Within r²SCAN, Cs2Te3 (space group Cmc21) is found to have an electronic permittivity by r2SCAN of 7.49.
tetragonal thallium indium ditelluride (space group No. 140) was studied in r²SCAN, where its electronic permittivity by r2SCAN equals 11.22.
Experiment gives MgSe (rock salt, Fm-3m) an electronic permittivity of 5.9. Within r²SCAN, wurtzite magnesium selenide is found to have an electronic permittivity by r2SCAN of 4.24.
Zn2SnSe4 (space group I-4) was studied in r²SCAN, where its electronic permittivity by r2SCAN equals 7.13.
Within r²SCAN, CaPbZr2O6 (space group Pmc21) is found to have an electronic permittivity by r2SCAN of 4.98.
BeAl2SiN4 (space group No. 31) was studied in r²SCAN, where its electronic permittivity by r2SCAN equals 4.23.
Mg4HgS5 (space group R3m) was studied in r²SCAN, where its electronic permittivity by r2SCAN equals 4.47.
cadmium hydroxide (Cd(OH)2) (space group No. 164) was studied in r²SCAN, where its electronic permittivity by r2SCAN equals 3.24.
Zn2PN3 (space group Cmc21) was studied in r²SCAN, where its electronic permittivity by r2SCAN equals 5.02.
Within r²SCAN, Al2SeS2 (space group I41md) is found to have an electronic permittivity by r2SCAN of 4.41.
ZnSb2O6 (space group P42/mnm) was studied in r²SCAN, where its electronic permittivity by r2SCAN equals 4.21.
Within r²SCAN, TiSnO4 (space group Cmmm) is found to have an electronic permittivity by r2SCAN of 5.22.
strontium thiogallate (SrGa2S4) (space group No. 66) was studied in r²SCAN, where its electronic permittivity by r2SCAN equals 4.85.
Ga2SiS (space group No. 122) was studied in r²SCAN, where its electronic permittivity by r2SCAN equals 10.20.
Within r²SCAN, Cs2SiSe4 (space group No. 12) is found to have an electronic permittivity by r2SCAN of 4.07.
In experiments on SnO2 (P42/mnm), the electronic permittivity is 4 (rutile). Within r²SCAN, rutile tin dioxide is found to have an electronic permittivity by r2SCAN of 4.09.
Lu2ZrO5 (space group Cmcm) was studied in r²SCAN, where its electronic permittivity by r2SCAN equals 3.70.
As measured, ZnSiP2 (I-42d) has an electronic permittivity of 9.68 (along c, 300 K, infrared reflectivity). chalcopyrite zinc silicon phosphide (space group No. 122) was studied in r²SCAN, where its electronic permittivity by r2SCAN equals 9.48.
Within r²SCAN, CaCd3O4 (space group No. 65) is found to have an electronic permittivity by r2SCAN of 5.02.
Within r²SCAN, Zn2SiTe4 (space group No. 121) is found to have an electronic permittivity by r2SCAN of 8.10.
Within r²SCAN, barium digermanate (BaGe2O5) (space group No. 64) is found to have an electronic permittivity by r2SCAN of 3.77.
Within r²SCAN, thorium oxyselenide (ThOSe) (space group No. 129) is found to have an electronic permittivity by r2SCAN of 7.63.
Mg2HfO4 (space group No. 12) was studied in r²SCAN, where its electronic permittivity by r2SCAN equals 3.20.
NdYCl3 (space group No. 12) was studied in r²SCAN, where its electronic permittivity by r2SCAN equals 7.20.